{"compound": "a-In-Zn-O (cation ratio In:Zn = 2:1)", "system": "In atom (bonded to 5 O at 2.08 to 2.19 Å), defect-free quenched configuration #3", "method": "DFT (r2SCAN)", "remark": "such values missed their lab check, which had only other elements; a learned potential made the glass", "¹¹⁵In nuclear quadrupole coupling constant (C_Q) [MHz]": 127, "electric field gradient asymmetry parameter": 0.62}
{"compound": "GaN(000-1) surface with hydrogen adatoms", "system": "reaction SiH2Cl2(g) + H* → SiH2Cl* + HCl(g) (exchange with a surface group; the molecule's Cl atom bonds to the surface group's H atom, and the rest of the molecule stays on the surface) at a surface N atom, 0.75 ML H coverage, 1.05 nm² surface cell", "method": "rev-vdW-DF2//r2SCAN+rVV10", "remark": "not checked against measurements", "ΔE_ads before reaction (negative if bound) [eV]": -1.53, "reaction energy from separated reactants to separated products [eV]": 0.29}
{"compound": "pristine (-111) facet of m-ZrO2", "system": "surface Zr atom (bonded to 6 O, and to C of the adsorbate; 1.1 Å below the adsorbate-free surface's top heavy atom) beside intact adsorbed CO, θ = 0.75 nm⁻²", "method": "r2SCAN on r2SCAN+rVV10 geometries", "ground-state partial charge on Zr from Bader analysis [e]": 2.63, "net Bader charge of the core-ionized zirconium atom, core-hole charge included [e]": 2.67}
{"compound": "AlN(0001) with 75% OH and 25% H2O on the top-layer Al sites", "system": "C atom (in C2H3O2; bonded to 3 H and C) of reacted acetic acid (split into C2H3O2 (on Al) and H (on O)), θ = 1.00 nm⁻²", "method": "r2SCAN on r2SCAN+rVV10 geometries", "remark": "the slab has an unscreened polarization field; the surface is metastable, as it has a lower form; other products may be lower", "ground-state partial charge on C from Bader analysis [e]": -0.04, "net Bader charge of the core-ionized carbon atom, core-hole charge included [e]": -1.11, "number of electrons gained by the adsorbate on core-hole formation from Bader analysis, which overestimates the charge transfer": 0.11}
{"compound": "clean Ta(110)", "system": "Cl atom (bonded to 3 Ta of the surface; one of 2 alike) of the adsorbed product of the step SiH2Cl* → SiH2* + Cl* (earlier: SiH2Cl2 dissociates at its bond to Cl), θ = 0.81 nm⁻²", "method": "r2SCAN ΔSCF on r2SCAN+rVV10 geometries", "remark": "not checked against measurements; the product may have lower forms", "Cl 2p3/2 BE shift (after adding the work function of the surface without adsorbates, reference: Cl attached to Si in SiH2Cl2 vapor) [eV]": -1.85, "Cl 2p3/2 BE shift, initial-state part (adsorbate-free surface WF added, reference: Cl bonded to Si in gas-phase SiH2Cl2) [eV]": 1.47, "Cl 2p3/2 BE shift due to final-state effects, referenced to Cl bound to Si in SiH2Cl2 vapor (WF of the adsorbate-free surface added to the BE) [eV]": -3.32}
{"compound": "reaction Rh(MeCp)(chd)* → Rh(cyclo[C(CH2)CHCHCHCH])(chd)* + H* on Rh(111) precovered with 7.6 CO per nm²", "system": "1.57 nm² cell, chd: 1,3-cyclohexadiene", "method": "r2SCAN+rVV10//rev-vdW-DF2", "remark": "the same calculation in rev-vdW-DF2 missed its lab check on clean surfaces' barriers; the slab's lower magnetic state isn't used", "ETS − EIS, with the adsorbed reactant as initial state [eV]": 0.29, "TS energy shift, covered minus clean surface, gas-referenced [eV]": -0.90}
{"compound": "4H-carborundum", "system": "fluorine atom occupying a carbon lattice site complexed with a carbon-on-silicon antisite, on h-site Si and k-site C, then h-site C and h-site Si after taking an electron, spin moment 1 μB for charge -2 and 0 μB for charge -3, metastable state at charge -3", "method": "r2SCAN + one-dimensional multiphonon theory with HSE06 coupling", "remark": "one charge is never the lowest (negative U); one charge would lose its carrier to a band; the carrier changes its orbital on the way; depends on where the coupling is taken; such values missed their lab check badly, and real capture can be far faster", "σn(T = 300 K) for direct multiphonon capture of an electron at a defect of charge -2 [cm²]": 1.6e-23}
{"compound": "the aqueous cleavage of the Ti-N bond of Ti(OH)3-NHTi(OH)3 (a cluster model of the oxidised surface of a nitride of Ti) by OH⁻", "system": "3 further explicit waters, etchant at 1 mol/L, hydrolysis", "method": "ωB97M-V/C-PCM//B3LYP-D4", "remark": "this method missed its lab check; includes the metal's uptake of water; the metal may hold too few waters; forms with a further bridge, which can be much lower, were left out", "complexation free energy at 25 °C (reactant complex minus separated reactants) [kJ mol⁻¹]": -82.8, "ΔG of the product complex vs. separated reactants (25 °C) [kJ mol⁻¹]": -131.6}